compound	space group	theory	result	experiment
RuCo₂Ni₂Si₁₀	R3m	PET-OMat-S (machine-learned potential)	Hill shear modulus 45.74 GPa; Hill-averaged Young's modulus 124.5 GPa; elastic tensor component C11 207.6 GPa; elastic tensor component C12 116.5 GPa; elastic tensor component C13 118.5 GPa; elastic tensor component C33 226.2 GPa	-
Cu2HgSnS4	I-42m	DFT-PBE	crystal density 5.417 g/cc; mean nearest-neighbour distance 2.381 Å; lattice parameter a 5.644 Å; lattice constant c 11.06 Å; mean bond length between the Hg site and its 4 nearest neighbours 2.600 Å	density = 5.66 g/cm³ (tetragonal, X-ray density), a = 5.566 Å (tetragonal)